Calculated properties

r2SCAN run on Cd2PbSeTe2 in P3m1 finished: electron effective mass = 0.27 m_e
MS0 run on Ga3InZn4Zr8 in Immm finished: density of states within about 0.4 eV of the Fermi level = 0.674 states/eV per atom
PBEsol run on L12 GaFe3 in Pm-3m, uniaxial strain ∥ [111]: -0.75% finished: density of states within about 0.2 eV of the Fermi level = 0.562 states/eV per atom, mean Fermi velocity = 2.647 10⁵ m/s, spin polarisation near the Fermi level = -2.46 %, largest spin moment on one atom = 2.298 μB, magnetocrystalline anisotropy (positive for an easy axis) = -0.004 meV/atom, magnetocrystalline anisotropy per volume (positive for an easy axis) = -0.059 MJ/m³ [observed: unstrained GaFe3 (Fm-3m): ordered moment = 1.5 μB (for Fe, 298 K, site A)]
PBEsol run on Cu4Au4Ge in I4/mmm finished: volume = 14.6 Å³/atom
r2SCAN run on TaNbW2Co8 in P3m1, -1.5% uniaxial strain along [1-100] finished: mean transverse strain = 0.418 %
r²SCAN+rVV10 run on PtV3TiZr in R3m finished: volume = 15.7 Å³/atom
r2SCAN run on GaPd2Pt in P4/mmm finished: formation energy = -0.46 eV/atom
r2SCAN run on AgCu7 in Fm-3m finished: Poisson's ratio (Hill average) = 0.331, longitudinal speed of sound in a polycrystal = 4.944 km/s, transverse speed of sound in a polycrystal = 2.486 km/s, elastic Debye temperature = 359.8 K
PBEsol run on CsUO3Br in P21/m, +1% uniaxial strain along [010] finished: energy relative to the unstrained cell = 0.592 meV/atom, uniaxial stress, positive in tension = 0.809 GPa
OFR2 run on W2N3I3 in Pm finished: calculated band gap = 0.00 eV
PET-MAD-S 1.6 (machine-learned potential) run on Zn2Sr3P4 in C2/m finished: bulk modulus = 55 GPa
r²SCAN-L run on GeSe2 in P41212 finished: electron effective mass = 0.60 m_e
r2SCAN run on stannite-type CuMn2InSe4 in I-42m, -1% uniaxial strain along [110] finished: electron effective mass = 0.23 m_e
r2SCAN run on Mn7Ru in I4/mmm finished: magnetic moment = 0.28 μB/atom
MACE-MPA-0 (machine-learned potential) run on TiNbPd8 in P4/m finished: bulk modulus = 169 GPa
rMS-RPBEl run on Zn2Ni4RuCoC2 in I4/mmm finished: density of states within about 0.2 eV of the Fermi level = 0.522 states/eV per atom